| compound | space group | functional | result |
|---|---|---|---|
| KTiF5 | P4/m | HSE06 | calculated band gap 6.2 eV |
| ThCu2Sb2 (thorium copper antimonide) | P-3m1, #164 | r²SCAN | energy of formation -0.5 eV/atom |